According to r2SCAN on HSE06 geometries, the v_Si defect in zinc-blende SiGe (an ordered alloy, charge -1, spin 3/2, about Td symmetry, nucleus: Ge with 3 Si at 2.42 Å, with the most spin, mean of 4 alike) (remark: the isotropic part lacks core polarization) has an isotropic hyperfine coupling A_iso of the ⁷³Ge nucleus of -70.5 MHz and a uniaxial part (A∥ − A_iso)/2 of the Ge-73 hyperfine tensor of -5.05 MHz. At the DD-PBE0 on HSE06 geometries level, the v_Ge defect in rutile germanium oxide in P42/mnm (charge -3, spin 1/2, about C1 symmetry, nucleus: Ge with 6 O at 1.76 to 1.98 Å, 4.33 Å from the atom with the most spin) (remark: the isotropic part lacks core polarization) shows an isotropic hyperfine coupling A_iso of the ⁷³Ge nucleus of 1.19 MHz and a uniaxial part (A∥ − A_iso)/2 of the Ge-73 hyperfine tensor of 0.01 MHz. At the hybrid DFT (HSE06) level, the v_Ge–v_Ge pair in germanium (at the measured lattice, charge -2, spin 1, about C2h symmetry, nucleus: Ge with 3 Ge at 2.48 to 2.52 Å, with the most spin, mean of 4 alike) (remark: the ground state is unsure; probably depends on the cell's size; the isotropic part lacks core polarization) shows an isotropic hyperfine coupling A_iso of the ⁷³Ge nucleus of -61.4 MHz and a uniaxial part (A∥ − A_iso)/2 of the Ge-73 hyperfine tensor of -3.13 MHz. At the hybrid DFT (HSE06) level, C on O's site next to Ge on Si's site in alpha-quartz SiO2 in P3221 (charge -1, spin 1/2, about C1 symmetry, nucleus: Ge with 3 O at 1.78 Å and 1 C at 1.82 Å, part of the defect, 1.82 Å from the atom with the most spin) (remark: the isotropic part lacks core polarization) shows an isotropic hyperfine coupling A_iso of the ⁷³Ge nucleus of 29.4 MHz and a uniaxial part (A∥ − A_iso)/2 of the Ge-73 hyperfine tensor of -1.92 MHz.